r²SCAN+rVV10 with HSE06 band edges predicts that the γ-AgI(110)/cubic gallium arsenide (110) heterojunction has a valence band step from the substrate to the film of -0.570 eV and a conduction band step from the substrate to the film of 0.400 eV.
r²SCAN+rVV10 with HSE06 band edges gives the orthorhombic lead zirconate (001)/cubic calcium selenide (100) heterojunction a valence band step from the substrate to the film of -1.72 eV and a conduction band step from the substrate to the film of -1.03 eV.